Computed values

* hexafluorobutadiene adsorbed on bare C54-TiSi2(001), coverage 0.64 per nm², intact: r2SCAN+rVV10 (remark: the thin slab distorts; the surface is metastable, as it has a lower form; at best metastable, as a reacted form is lower in r2SCAN+rVV10) adsorption-induced deformation energy of the surface 0.32 eV, adsorbate deformation energy 4.59 eV, interaction energy of the deformed adsorbate and surface -7.79 eV, E_c^nl contribution to E_ads -0.49 eV
* 4H-carborundum, complex formed by a N-on-C substitution and an O-on-C substitution, 4H polytype, charge 0, spin 1/2, on the hexagonal site of C and the quasi-cubic site of C, about Cs symmetry, nucleus: Si with 2 C at 1.87 Å and 1 Si at 2.47 Å, with the most spin: PBEsol on HSE06 geometries (remark: this charge is never the stable one; the isotropic part lacks core polarization) ²⁹Si Fermi contact term -552 MHz, b(²⁹Si) (A∥ = a + 2b) -49.3 MHz
* W(110) (clean surface), reaction Hf(NMe2)4 → C8H23HfN4* + H* (by C-H scission; Hf(NMe2)4 = tetrakis(dimethylamido)hafnium) at a full inhibitor layer of acetic acid (bound by AcOH → C2H3O2* + ½ H2; 7.4 per nm²), less one molecule per cell,, in-plane cell area 1.48 nm²: optB88-vdW//r2SCAN+rVV10 (remark: not checked against measurements) transition-state level, with the zero of energy at the separated reactants 1.56 eV, barrier height measured from the adsorbed state 2.26 eV, inhibitor-induced shift in transition-state energy (inhibited minus uninhibited surface, each at its best site) 4.48 eV
* β-Si3N4(0001) with OH and NH coverages of 6.0 and 6.0 nm⁻², etch step (*N)2(*NH)SiF + HF(g) + NH3(g) → (*N)(*NH)SiF2 + *NH + NH3(g) (HF breaking the Si-N back bond (to *N), with NH3 as the proton's relay), A_cell = 1.50 nm²: transition-state theory on rev-vdW-DF2//r2SCAN+rVV10 (remark: r2SCAN+rVV10 missed its lab check on barriers; the products lie above the transition state; the surface is metastable, as it has a lower form) log10 of the elementary-step rate constant in s⁻¹ from the adsorbed state at T = 25 °C -4.7, log10 of the elementary-step rate constant in s⁻¹ from the adsorbed state at T = 250 °C 2.7, log10 of the elementary-step rate constant in s⁻¹ from the adsorbed state at T = 600 °C 6.7
* stack of orthorhombic Hf0.5Zr0.5O2 between W(001) electrodes with 6.0 more O per nm², interface (1): DFT (PBEsol) (remark: one small model of the interface; the same calculation in HSE06 failed its lab check) metal/oxide electron barrier height 1.06 eV
* gas-phase dissociative ionization e⁻ + MnMe(CO)2 → Mn(CO)2⁺ + CH3 + 2 e⁻: r2SCAN-D4//ωB97X-D3(BJ) (remark: not checked against measurements) 0 K thermochemical limit for the reaction 8.77 eV
* perovskite SrTiO3 with 5 Hf for Ti in 8 formula units, one quasi-random cell, stress-free, space group P1, pseudocubic axes a ≤ b ≤ c: DFT (LDA) (remark: not checked against measurements) length of lattice vector a 3.965 Å, unit-cell dimension b 3.975 Å, cell length c 3.977 Å, volume per formula unit 62.68 Å³, mean interoctahedral B–X–B bond angle 160.3 deg, largest absolute difference between a cell angle and 90° 0.1 deg
* isolated neutral Si–Zn diatomic system, lowest-lying state found, taken as positive with the positive pole at Zn: scalar-relativistic r2SCAN net electric dipole at a pair distance of 1.1 Å 0.03 D, net electric dipole at a pair distance of 1.2 Å 0.30 D, net electric dipole at a pair distance of 1.3 Å 0.58 D, net electric dipole at a pair distance of 1.4 Å 0.85 D, net electric dipole at a pair distance of 1.5 Å 1.11 D, net electric dipole at a pair distance of 1.6 Å 1.34 D
* wurtzite AlN with Mg on 25% of the cation sites and Zr on 25% of the cation sites, stress-free, one quasi-random Al24Mg12Zr12N48 cell, uniform polarization reversal through the layered hexagonal structure: r2SCAN+rVV10 average volume per cation in the transition-state structure 23.13 Å³, c/a (TS) 1.283, calculated electronic band gap (at the transition state) 1.3 eV
* cubic aluminium (Al) (Fm-3m), B-N interstitial pair, pair at 1.52 Å in a cell of 108 lattice sites, bridged by 3 host atoms, 6 Al in the first shell of B, 4 in that of N: DFT (r2SCAN) (remark: not checked against measurements) binding energy E_b (positive values indicate an attractive interaction) -0.409 eV
* normal spinel magnesium aluminum oxide, interstitial Cu: DD-RSH-CAM (remark: a lower state may be missing; this method missed its lab check on levels) 0–0 transition energy for hole capture starting from charge state +1 4.65 eV, Franck–Condon relaxation energy on hole trapping by the +1 charge state 1.53 eV, mean phonon energy ħω for hole capture at q = +1 79 meV, lower bound to the Huang-Rhys S factor for hole capture at a centre in charge state +1 19.3, classical activation barrier to radiationless hole capture at a centre of charge +1 1.59 eV, emission peak energy for radiative hole capture in charge state +1 3.12 eV
* one palladium atom on free-standing monolayer 1H-TaS2 with oxygen in place of one sulfur of the upper face: RPBE on rev-vdW-DF2 geometries (remark: not checked against measurements; a trap on the path costs more to leave) out-of-plane diffusion barrier across the sheet from the top side, from the landing site 2.69 eV, penetration barrier from below, relative to the landing site 2.94 eV
* reaction HF* → F* + H* on Mo/N-terminated β-Mo2N(001): optB88-vdW//rev-vdW-DF2 (remark: the same calculation in rev-vdW-DF2 missed its lab check) activation barrier relative to the adsorbed reactant 0.07 eV, saddle-point energy with respect to the gaseous reactant -0.42 eV
* one HF molecule on free-standing monolayer h-BN with a divacancy: RPBE-D3(0) on r2SCAN+rVV10 geometries (remark: r2SCAN+rVV10 missed its lab check on the few such cases measured; bonds of the sheet break open; one such state, which may not be the lowest) energy relative to the free gas (dissociated and chemisorbed) -4.45 eV
* 8-cation-layer free-standing (100) slab of NaCl-type GaN (Fm-3m), clean slab: r2SCAN+rVV10 (remark: not checked against measurements; the k-mesh can miss a band edge) average bulk-based EA of the two surfaces 3.77 eV
* Os (P63/mmc), free-standing 0.65 nm thick (0001) film, 3 atomic layers, 300 K, current along [11-20]: PBEsol on rescaled r2SCAN geometries (remark: not checked against measurements) conductance per unit width in the ballistic limit (Fermi energy shifted by -0.2 eV) 10.3 G₀/nm, conductance per unit width in the ballistic limit (Fermi energy shifted by -0.1 eV) 11.9 G₀/nm, conductance per unit width in the ballistic limit (Fermi energy shifted by +0.1 eV) 12.8 G₀/nm, conductance per unit width in the ballistic limit (Fermi energy shifted by +0.2 eV) 12.9 G₀/nm